DFT results

r2SCAN molecular dynamics run on bare tetragonal SrTiO3(001), SrO-ended, recoil ejection of Sr from the surface, kick along the outward normal to the Sr atom, which has 8 Sr-O bonds to the surface and lies 0.19 Å below the highest atom, 1.21 nm² cell at 0 K, one trajectory after a recoil of 11.77 eV finished: upward displacement of the Sr atom at 10.14 fs = 0.51 Å, upward displacement of the Sr atom at 21.35 fs = 1.05 Å, upward displacement of the Sr atom at 33.5 fs = 1.58 Å, upward displacement of the Sr atom at 44.71 fs = 2.03 Å, upward displacement of the Sr atom at 60.47 fs = 2.56 Å, upward displacement of the Sr atom at 78.47 fs = 3.03 Å